DFT results

1. K4ScNp3O12 (space group Im-3m): r2SCAN distance to the convex hull 22 meV atom⁻¹, cohesion energy 5.69 eV atom⁻¹, crystallographic density D_x 6.17 g/cc, SOC-corrected formation energy -2.999 eV atom⁻¹
2. Y4IrAl3 (space group No. 25): r2SCAN Y 4d electron count per atom (filled states) 2.0, Y 4d-band center vs. E_F (occupied states) -1.75 eV, Ir 5d electron count per atom (filled states) 8.1, Ir 5d-band center vs. E_F (occupied states) -2.58 eV, Al 3p electron count per atom (filled states) 2.3, Al 3p-band center vs. E_F (occupied states) -2.08 eV
3. barium bismuthate (BaBiO3) (space group No. 146): r2SCAN effective mass of holes in the a–b plane 3.5 m_e, hole effective mass along c 41 m_e
4. YSc2Te4 (space group No. 12): r²SCAN+rVV10 elastic stiffness C11 79.1 GPa, elastic stiffness C12 31.9 GPa, elastic stiffness C13 34.8 GPa, elastic stiffness C22 82.7 GPa, elastic stiffness C23 27.6 GPa, elastic stiffness C33 81.8 GPa
5. BaHgZnF6 (space group No. 149): r²SCAN shifted to the HSE06 gap long-wavelength index of refraction 1.52, ion-clamped dielectric constant 2.32, refractive index at 589 nm 1.54, birefringence in the long-wavelength limit 0.022, 589 nm birefringence 0.024, Abbe number 58
6. huntite-type neodymium ferroborate: HSE06 (remark: 4f levels left out) computed smallest valence-to-conduction band separation at the same k-point 3.74 eV
7. Ba2In3Ga4Sn (space group No. 115): r2SCAN ħω_p (intraband, unscreened) 4.88 eV, lowest bare plasma energy over all polarisations 2.11 eV, position of the lowest plasmon resonance 11.28 eV, plasmonic figure of merit −ε′/ε″ at 633 nm 0.05, percentage of solar radiation absorbed by an opaque slab 37 %, visible transmittance T_vis at a film thickness of 10 nm 17 %
8. Li3Y3MnS8 (space group R-3m): r2SCAN net magnetization 0.00 μB/atom
9. HgGeS3 (space group P-1): r²SCAN+rVV10 conduction-band effective mass at 7° from [1−11] 0.48 m_e, conduction-band effective mass at 26° from [10−1] 0.77 m_e, m_e* at 12° from b 3.1 m_e
10. lithium sodium tetraborate (NaLiB4O7) (space group No. 43): r2SCAN electric field gradient V_zz at Na 1.03 ×10²¹ V/m², quadrupole asymmetry parameter for sodium 0.97, magnitude of the Na quadrupole coupling constant 2.60 MHz, highest ν_NQR(Na) 1.49 MHz, electric field gradient V_zz at Li 0.054 ×10²¹ V/m², quadrupole asymmetry parameter for lithium 0.80
11. LaCu4As3 (space group No. 123): r2SCAN width of the photon-energy range with hyperbolic dispersion 0.00 eV, mean imaginary dielectric constant ε₂ due to interband transitions at wavelengths of 800 to 2500 nm 26
12. Na3Sr3AlSb4 (space group No. 186), Sb-121 Mossbauer data: r²SCAN+rVV10 mean isomer shift δ with respect to InSb 1.30 mm/s
13. Hf3CuZn2 (space group No. 123): r2SCAN net magnetization 0.12 μB/atom
14. SnBiSb (space group No. 156): r²SCAN+rVV10 density of states at the Fermi energy including spin-orbit interaction 0.53 per eV per atom
15. Ag3SbTe4 (space group No. 31): r²SCAN+rVV10 mean atomic volume 32.4 Å3/atom
16. K3HgNi2F9 (space group No. 164): r²SCAN+U electron effective mass in the ab plane 0.72 m_e, electron mass parallel to the c-axis 0.80 m_e
17. LaGaSi (space group No. 51): r2SCAN reflectance (λ = 450 nm) 43 %, reflectance (λ = 550 nm) 51 %, reflectance (λ = 633 nm) 56 %, reflectance (λ = 650 nm) 57 %
18. Ni4Ga3Si (space group No. 146): r2SCAN E_form -0.43 eV atom⁻¹
19. ordered Ta0.5Nb0.5Te2 (space group No. 187): r²SCAN+rVV10 μ_0M_s 0.12 T, spin polarisation at the Fermi level -20 %
20. Ag2Au6Sb (space group No. 12), Sb-121 Mossbauer data: r2SCAN Sb Mössbauer isomer shift with respect to InSb -3.74 mm/s, eQV_zz(Sb) 4.17 mm/s, electric field gradient V_zz at Sb -9.52 ×10²¹ V/m², quadrupole asymmetry parameter for antimony 0.18
21. Cs3Cu2HgCl9 (space group No. 164): r²SCAN+U+rVV10 average atomic basin volume of cesium from Bader analysis 33.2 Å3, average atomic basin volume of copper from Bader analysis 10.9 Å3, average atomic basin volume of mercury from Bader analysis 18.7 Å3, average atomic basin volume of chlorine from Bader analysis 26.5 Å3
22. Y6RhTe5 (space group No. 12): r²SCAN+rVV10 average atomic basin volume of yttrium from Bader analysis 17.0 Å3, average atomic basin volume of rhodium from Bader analysis 37.4 Å3, average atomic basin volume of tellurium from Bader analysis 41.5 Å3
23. Mg2NiCr3S8 (space group No. 166): HSE06 computed bandgap E_g for a single spin orientation 2.38 eV
24. TaRhPd6 (space group No. 139): r2SCAN shear modulus 82.0 GPa, elastic modulus 217 GPa, Poisson's ratio ν 0.32, crystallographic density D_x 12.8 g/cc, B 206 GPa, A^U 0.72
25. TaCo2B3 (space group No. 62): r2SCAN elastic stiffness C11 545 GPa, elastic stiffness C12 176 GPa, elastic stiffness C13 141 GPa, elastic stiffness C22 468 GPa, elastic stiffness C23 199 GPa, elastic stiffness C33 567 GPa
26. RhGeTe (space group No. 14): r2SCAN mean atomic volume 20.1 Å3/atom
27. Zr2Fe2Al (space group No. 71): r2SCAN shear modulus 55.2 GPa, elastic modulus 143 GPa, Poisson's ratio ν 0.30, crystallographic density D_x 6.34 g/cc, B 117 GPa, A^U 0.46
28. Sc6P5 (space group No. 12): r2SCAN intraband plasma frequency 2.52 eV, RMS Fermi velocity 4.39 ×10⁵ m/s, product of electrical resistivity ρ and carrier mean free path λ 34.9 ×10⁻¹⁶ Ω m², smallest principal plasma frequency 2.42 eV, maximum Drude plasma frequency 2.62 eV, electrical resistivity times electron mean free path (ρ·λ) for transport along the best axis 32.5 ×10⁻¹⁶ Ω m²
29. Li5BrO6 (space group No. 12): r2SCAN mean atomic volume 8.4 Å3/atom
30. KInPuCl5 (space group No. 2): r²SCAN+rVV10 net magnetization 0.62 μB/atom
31. Rh3InC (space group Pm-3m): r2SCAN average QTAIM charge of Rh -0.03 e, average QTAIM charge of In 0.83 e, average QTAIM charge of C -0.74 e
32. AuSn2Se4 (space group No. 9): r²SCAN+rVV10 elastic stiffness C44 11.2 GPa, elastic stiffness C55 25.0 GPa, elastic stiffness C66 24.9 GPa, elastic stiffness C15 -0.1 GPa, elastic stiffness C25 0.0 GPa, elastic stiffness C35 -0.1 GPa